r²SCAN run on Tm5ErN6 (C2/m, no. 12) finished: DOS effective mass md* of the conduction band = 0.59 m_e, conduction band effective density of states Nc at 300 K = 1.1e+19 cm⁻³, energy separation to the next conduction band = 1.62 eV, hole effective mass = 0.47 m_e, effective hole mass for density of states calculations = 1.2 m_e, Nv at 300 K = 3.1e+19 cm⁻³
r²SCAN run on barium fluorogermanate (Fm-3m, no. 225) finished: computed smallest direct gap = 7.33 eV
r²SCAN run on Lu2Ba3O5F2 (I4/mmm, no. 139) finished: E_f = -3.61 eV per atom
r²SCAN+rVV10 run on In2GeSe (I-42d, no. 122) finished: mean Bader charge on indium atoms = 0.71 e, mean Bader charge on germanium atoms = -0.54 e, mean Bader charge on selenium atoms = -0.88 e